Computed values

[DFT-LDA] hafnium-doped wurtzite Al₀.₇₅Sc₀.₂₅N (6.25% of the cation sites) with 2.08% compensating cation vacancies, (0001) film at +1% biaxial strain, one quasi-random Al32Sc12Hf3N48 cell, single domain (remark: the same calculation in r2SCAN+rVV10 missed its lab check): effective piezoelectric coefficient d33,f of a clamped film along the film normal = 19.88 pm/V